Simulation summary

PBEsol gives Pb<sub>5</sub>S<sub>2</sub>SeTe<sub>2</sub> (space group I4mm) an effective mass of electrons of 0.66 m₀.

PBEsol gives Pb<sub>3</sub>SnSeTe<sub>2</sub>S (space group Pmm2) (Pmm2 chemical order, 62% hetero-pairs) a cell volume per atom of 30.6 Å³/atom.